Computed values

* (331)-oriented cubic Ni$_{2}$B surface (Fm$\bar{3}$m), NM calculation: r²SCAN surface energy per unit area 2.3 J/m^2
* rhombohedral Fe$_{6}$CoGe (R$\bar{3}$m): r²SCAN formation energy per atom -0.1 eV/atom